DFT results

With HSE06 hybrid DFT, we obtain for AuAsO3(100) surface (C2/m) (slab thickness = 7.3 Å) (remark: doubtful: it includes the strain energy of another functional's geometry) a surface energy σ of 0.50 J/m^2.

Calculations on MgTiNi(100) surface (P4/nmm) (slab thickness = 6.0 Å) with PET-OMat-S (machine-learned potential) yield a surface energy σ of 1.57 J/m^2.